monoclinic tetraphosphorus nonasulfide (P<sub>4</sub>S<sub>9</sub>) in #14, -2% uniaxial strain along [100] by r2SCAN+D4 (remark: doubtful) => mean electron effective mass 1.57 m_e
beta-O in R-3m by rVV10 => largest spin moment on one atom 0.646 μB
cubic Mn<sub>2</sub>CuCd in #216, on the lattice of Mn2CuIn by r2SCAN meta-GGA => density of states within about 0.2 eV of the Fermi level 0.577 states/eV per atom, mean Fermi velocity 4.824 10⁵ m/s, spin polarisation near the Fermi level 3.78 %, largest spin moment on one atom 3.921 μB
Cs4Ca4AsPSb2 in Aem2, at 1.5 GPa by r2SCAN meta-GGA => mean electron effective mass 0.50 m_e